Formula & Space group & Case & Functional & Semilocal EA [eV] & VBM depth below vacuum (semi-local functional) [eV] \\
\hline
magnesium zinc sulfide MgZnS$_{2}$ & Pna2$_{1}$ & (010) slab & r2SCAN+rVV10 & 3.11 & 6.58 \\
aluminum selenide AlSe & R$\bar{3}$m & (0001) slab & r2SCAN+rVV10 & 4.06 & 5.40 \\
Li$_{2}$Si$_{3}$O$_{7}$ & Pbcm & (001) slab & r2SCAN+rVV10 & 0.91 & 6.84 \\
olivine Mg$_{2}$SiO$_{4}$ & - & (100) slab & DFT (r2SCAN) & 0.22 & 5.88 \\